[HSE06 hybrid DFT] BiIn2GaS6 in P21/m, F on S's site, site 2e at 0.46 0.25 0.73: transition level ε(1+/1−) measured from the VBM = 2.59 eV, transition level ε(1+/1−) measured down from the CBM = 0.13 eV
[HSE06 hybrid DFT] Ag2MgS4Sn in P-42m, Sn vacancy (V_Sn) (remark: further charges may be stable): transition level ε(2+/0) measured from the VBM = 0.96 eV, transition level ε(2+/0) measured down from the CBM = 0.64 eV
[HSE06 hybrid DFT] F10SrTe2 in C2/c, Sb at the Te position (Sb_Te): transition level ε(1+/1−) measured from the VBM = 3.05 eV, transition level ε(1+/1−) measured down from the CBM = 3.51 eV
[HSE06 hybrid DFT] SrSnO3 in Imma, interstitial H (remark: The perfect crystal gains by a distortion that a defect or a carrier set off in another calculation, so it is probably unstable at 0 K, and these numbers are for the undistorted form): transition level ε(1+/0) measured from the VBM = 3.45 eV, donor ionization energy (1+/0) = 0.02 eV
[HSE06 hybrid DFT] AgCuSiTe4Zn in I-4, Al at the Zn position (Al_Zn) (remark: further charges may be stable): transition level ε(1+/0) measured from the VBM = 0.97 eV, donor ionization energy (1+/0) = 0.01 eV
[HSE06 hybrid DFT] maricite-type AgMgO4V, Mg-on-Ag antisite (Mg_Ag): transition level ε(1+/0) measured from the VBM = 2.66 eV, donor ionization energy (1+/0) = 1.16 eV
[r2SCAN with HSE06 band edges] Ag2In2S5Zn in Cm, F at the S position (F_S), crystallographic site 2a located at 0.71, 0, 0.47: transition level ε(1+/1−) measured from the VBM = 0.99 eV, transition level ε(1+/1−) measured down from the CBM = 0.26 eV
[r2SCAN with HSE06 band edges] AlVO4 in I-4, Si on Al's site (remark: further charges may be stable): transition level ε(1+/0) measured from the VBM = 3.71 eV, donor ionization energy (1+/0) = 1.30 eV